Simulation summary

According to LDA, Pb₃O₄ [Pbam] (+1.5% [010] uniaxial strain) has an energy relative to the unstrained cell of 1.118 meV/atom and a uniaxial stress, positive in tension of 1.468 GPa. At the r²SCAN level, MoK₂Br₆ [R3̄] shows a density of states within about 0.2 eV of the Fermi level of 0.561 states/eV per atom, a spin polarisation near the Fermi level of 100 % and a largest spin moment on one atom of 1.703 μB.